DFT results

Crystal; Space group; Method; Largest screened d-shell local moment in the paramagnetic phase [Bohr magnetons]; Largest instantaneous d-shell moment m_inst [Bohr magnetons]; Quasiparticle mass renormalization
Ni7Zn; Fm-3m; PBEsol+DMFT; 0.247; 1.023; 2.076
Fe₅S₆; P3̄1c; PBEsol+DMFT; 0.466; 1.715; 1.566